Computed values

Task: estimate the DFT-r2SCAN result for the neutral selenium vacancy (V_Se) in tetragonal ScGeSe (P4/nmm) (supercell size: 24 atoms).
Answer: electronic density of states near the Fermi level (within about 0.4 eV) 0.288 states/eV per atom

Q: What does MS0 give for the neutral aluminum vacancy (V_Al) (site 3 of 3) in rhombohedral Ag-Al compound AgAl₆ (R3̄m) (28-atom supercell, Ag-rich conditions) (remark: doubtful: it includes the strain energy of another functional's geometry)?
A: The formation energy is 0.77 eV.

Q: What does PBEsol+U give for the (112̄0) surface of rhombohedral strontium nickel fluoride (SrNiF₆) (R3̄m) (10.7 Å thin film)?
A: The ionisation energy is 8.89 eV.

Q: What does DFT-PBEsol give for rhombohedral Nb-W compound Nb₃W (R3̄m) (remark: without LO-TO splitting)?
A: The top zone-centre optical mode is 242 cm-1.

Task: estimate the DFT (LDA) result for an orthorhombic KGeNO(100) slab (Pca2₁) (11.5 Å thin film) (remark: doubtful: it includes the strain energy of another functional's geometry).
Answer: γ_surf 1.01 J/m^2

Q: What does DFT-PBEsol give for a neutral Po-on-Cd antisite in CdPo (F-43m) (32-atom cell, Cd-rich)?
A: The formation energy is 2.73 eV.

Q: What does SevenNet-0 (machine-learned potential) give for a neutral Te-on-Zn antisite (site 1 of 3) in Cd3Zn3S4Te2 (Cm) (36-atom cell, from the pure elements)?
A: The formation energy is 1.76 eV.

Task: estimate the PET-OMat-S+D3(BJ) (machine-learned potential) result for the (010) surface of MgZnTe2 (Pna21) (13.3 Å film).
Answer: γ_surf 0.41 J/m^2